Computed values

| Compound | Symmetry | Method | Lowest optical phonon at the zone centre (negative if imaginary) [cm⁻¹] |
|---|---|---|---|
| Sr₂PbSnO₆ | C2/m, no. 12 | MACE-MPA-0 (machine-learned potential) | 66.80 |